First-principles data

Within r2SCAN+rVV10, an N atom (in C2H8NSi; bonded to 2 C and Si) of reacted SiH3(NMe2) (split into C2H8NSi (on O) and H (on Si)) on dehydrated a-SiO2 (strained, exposed Si sites, 1.4 free OH nm⁻²) (θ = 0.69 nm⁻²) (remark: one small patch, and a learned potential made the glass; the surface is metastable, as it has a lower form; other products may be lower) is found to have a shortest N–C bond length of 1.45 Å, a N-C bond length (max) of 1.46 Å, a N–Si bond length of 1.71 Å and a perpendicular height above the outermost heavy atom of the adsorbate-free substrate of 0.8 Å.

An N atom (in C6H18HfN3; bonded to 2 C and Hf, and to Zn of the surface; one of 2 alike) of the adsorbed product of the step O-H* + Hf(NMe2)4 → O-Hf(NMe2)3* + HNMe2 on hydroxyl-terminated wurtzite ZnO(0001) with bridging OH at a surface density of 5.6 nm⁻² (θ = 0.92 nm⁻²) was studied in r2SCAN+rVV10 (remark: the slab has an unscreened polarization field; the product may have lower forms), where its shortest N–C bond length equals 1.46 Å, its N-C bond length (max) equals 1.48 Å and its perpendicular height above the outermost heavy atom of the adsorbate-free substrate equals 0.8 Å.

Within r2SCAN+rVV10, an N atom (in C12H29N3Ta; bonded to 2 C and Ta; one of 2 alike) of the adsorbed product of the step O-H* + Ta(NtBu)(NEt2)3 → O-Ta(NtBu)(NEt2)2* + HNEt2 on amorphous Ta2O5 with 4.7 OH groups/nm² (θ = 0.79 nm⁻²) (remark: one small patch, and a learned potential made the glass; the surface is metastable, as it has a lower form; the product may have lower forms) is found to have a shortest N–C bond length of 1.46 Å, a N-C bond length (max) of 1.47 Å, a N–Ta bond length of 2.01 Å and a perpendicular height above the outermost heavy atom of the adsorbate-free substrate of 1.1 Å.

An N atom (in C6H18N3Ti; bonded to 2 C and Ti; one of 2 alike) of the adsorbed product of the step Ti(NMe2)4 → Ti(NMe2)3* + NMe2* on bare Ge(100), with buckled dimers (p(2×2)) (coverage 0.78 per nm²) was studied in r2SCAN+rVV10 (remark: the product may have lower forms), where its shortest N–C bond length equals 1.44 Å, its N-C bond length (max) equals 1.45 Å, its N–Ti bond length equals 1.87 Å and its perpendicular height above the outermost heavy atom of the adsorbate-free substrate equals 3.1 Å.